First-principles data

single-layer NbOBr2 with the NbOI2-type structure (at +2% biaxial strain, in a form with the cell's two metals shifted opposite ways, on the polar form's lattice) was studied in r2SCAN meta-GGA (remark: not checked against measurements), where its E_tot − E_tot(polar) equals 15.04 meV per 8-atom cell.

Within r²SCAN+rVV10, single-layer NbOCl2 with the NbOI2-type structure (paraelectric structure with the lattice parameters of the polar phase, at a biaxial strain of -4%) (remark: not checked against measurements; it has no polar well) is found to have an E_tot − E_tot(polar) of 0.0 meV per 8-atom cell.